amorphous SiO2 with 4.1 OH per nm², reaction O-[C3H9Si]* + MoF6 → O-MoF5* + [C3H9Si]F at a full inhibitor layer of (dimethylamino)trimethylsilane (bound by SiMe3(NMe2) + H* → SiC3H9* + C2H7N; 2.8 per nm²), 1.45 nm² cell; HSE06-D3(BJ)//r2SCAN+rVV10 (remark: not checked against measurements; one patch of a glass that a learned potential made; the slab has a lower form); TS energy relative to separated reactants 1.63 eV; ETS − EIS, with the adsorbed state as initial state (IS) 2.01 eV; ΔE, separated reactants → adsorbed products -0.49 eV; overall energy change of reaction from isolated reactants to isolated products -0.16 eV